Computed values

Formula & Symmetry & System & Theory & Result \\
\hline
CuAu$_3$Ba$_2$As$_4$ & No. 21 & lithium replacing gold (Li$_{Au}$) (5-fold site), 1/9 substitution & DFT (r2SCAN) & D(E) averaged from about 0.4 eV below to about 0.4 eV above E$_F$ 0.355 states/eV per atom \\
PtCo$_2$NiFe$_{12}$ & No. 47 & - & DFT (PBEsol) & D(E) averaged from about 0.4 eV below to about 0.4 eV above E$_F$ 0.860 states/eV per atom; spin polarization near the Fermi level -27.44 %; maximum local spin moment 2.684 μ_B \\
Co$_3$Cr & No. 123 & neutral cobalt-on-chromium antisite (Co$_{Cr}$), periodic cell with 32 atoms & DFT (PBEsol) & D(E) averaged from about 0.4 eV below to about 0.4 eV above E$_F$ 1.383 states/eV per atom; spin polarization near the Fermi level -20.38 %; total magnetic moment per cell 24.98 μ_B; maximum local spin moment 1.594 μ_B \\
AlB$_2$ & No. 191 & manganese replacing aluminum (Mn$_{Al}$), 1/24 substitution & DFT (r2SCAN) & D(E) averaged from about 0.4 eV below to about 0.4 eV above E$_F$ 0.123 states/eV per atom; spin polarization near the Fermi level 3.06 %; total magnetic moment per cell 2.908 μ_B; maximum local spin moment 3.184 μ_B \\
Al$_2$In$_3$P$_5$ & No. 12 & - & hybrid DFT (HSE06) & D(E) averaged from about 0.4 eV below to about 0.4 eV above E$_F$ 0.345 states/eV per atom \\
CuYP & No. 109 & - & rev-vdW-DF2 & D(E) averaged from about 0.4 eV below to about 0.4 eV above E$_F$ 0.417 states/eV per atom \\
La3AlO & Pm-3m & - & MS0 & D(E) averaged from about 0.4 eV below to about 0.4 eV above E$_F$ 0.637 states/eV per atom \\
SnAuMg$_4$ & No. 166 & neutral gold self-interstitial (Au$_{i}$), periodic cell with 24 atoms & hybrid DFT (HSE06) & D(E) averaged from about 0.4 eV below to about 0.4 eV above E$_F$ 0.307 states/eV per atom \\
Ni$_3$RuY$_4$ & No. 123 & neutral ruthenium-on-nickel antisite (Ru$_{Ni}$) (site 1 of 2), periodic cell with 32 atoms & HISS & D(E) averaged from about 0.4 eV below to about 0.4 eV above E$_F$ 0.435 states/eV per atom \\
NiRuGe$_4$ & No. 140 & gallium replacing germanium (Ga$_{Ge}$), 12.5% Ga substitution & hybrid DFT (HSE06) & D(E) averaged from about 0.4 eV below to about 0.4 eV above E$_F$ 0.303 states/eV per atom \\
Sc5Co2As & Fmmm & neutral As-on-Co antisite, 32-atom cell & hybrid DFT (HSE06) & D(E) averaged from about 0.4 eV below to about 0.4 eV above E$_F$ 0.616 states/eV per atom \\
Sn$_3$Ga$_4$Co$_6$Ge & No. 5 & - & hybrid DFT (HSE06) & D(E) averaged from about 0.4 eV below to about 0.4 eV above E$_F$ 0.198 states/eV per atom; spin polarization near the Fermi level -1.25 %; maximum local spin moment 1.071 μ_B \\